Simulation summary

According to WC, HfZr3O8 (hafnium zirconium oxide) [Immm, No. 71] has a theoretical max. energy gap near E_F of 3.539 eV and a theoretical electronic gap between occupied and empty levels of 3.539 eV.

At the r2SCAN+D3(BJ) level, bixbyite In2O3 [Ia-3] shows a theoretical max. energy gap near E_F of 1.636 eV and a theoretical electronic gap between occupied and empty levels of 1.636 eV. Experiment gives In2O3 (Ia-3) a band gap of 2.8 eV (cubic).

According to LDA, Ge7Si5 [R3] has a theoretical max. energy gap near E_F of 0.207 eV and a theoretical electronic gap between occupied and empty levels of 0.207 eV.

At the PW91 level, F substituting for O (4-fold site) in Sc2ZnGeO6 [R3] (2.38% F) shows a theoretical max. energy gap near E_F of 2.954 eV and a theoretical electronic gap between occupied and empty levels of 0.000 eV.